DFT results

Formula; Symmetry; Case; Functional; Remark; Result
IrAl; Pm-3m; Cl randomly substituted for Ir, 2.8 per 100 lattice sites, or 6% of the Ir sites; r²SCAN on PBEsol geometries; many defects may have changed form on relaxing; "approximate relative contribution of iridium to the PDOS at E_F 95 %; approximate relative contribution of aluminum to the PDOS at E_F 3 %; approximate relative contribution of chlorine to the PDOS at E_F 2 %"
Al3Nb; I4/mmm; antisite disorder, D022 structure, long-range order parameter 0.50, where 1 is ordered and 0 random; r²SCAN on PBEsol geometries; a cell changed shape, which a film might not allow; "approximate relative contribution of aluminum to the PDOS at E_F 20 %; approximate relative contribution of niobium to the PDOS at E_F 80 %"
Pd2Al3; P-3m1; randomly located aluminum vacancy defects (V_Al), 6.0 per 100 lattice sites, or 10% of the Al sites; r²SCAN on PBEsol geometries; -; "approximate relative contribution of aluminum to the PDOS at E_F 22 %; approximate relative contribution of palladium to the PDOS at E_F 78 %"
W48Si12N40 in amorphous form; -; melt-quenched; r²SCAN on PBEsol geometries; a learned potential made the glass; "rough relative contribution of tungsten to the PDOS at the Fermi level 88 %; rough relative contribution of silicon to the PDOS at the Fermi level 2 %; rough relative contribution of nitrogen to the PDOS at the Fermi level 10 %"